First-principles data

* tetragonal TiIr$_{2}$Ga(100) surface in I4/mmm, 4.1 Å film: BLYP density of states within about 0.2 eV of the Fermi level 0.502 states/eV per atom
* monoclinic Ag$_{7}$In$_{3}$ in C2/m: HSE density of states within about 0.2 eV of the Fermi level 0.231 states/eV per atom